With r2SCAN, we obtain for a Lu₂MoO₆(103) slab (#121) (top layer O, then O and Lu, from the bulk band edges) an electron affinity (EA) of 3.85 eV.
Calculations on the (001) surface of CaTi2F10 (C2) (ending in half a plane of F over F and TiF, from the bulk band edges) with r2SCAN yield an electron affinity (EA) of 5.60 eV.
With r2SCAN, we obtain for an Y₂ScCrS₆(010) slab (#14) (top layer S, then S and Y, from the bulk band edges) an electron affinity (EA) of 4.63 eV.
With r2SCAN, we obtain for the (001) surface of GdAlO3 (Imma) (ending in half a plane of O over O, from the bulk band edges) an electron affinity (EA) of 2.65 eV.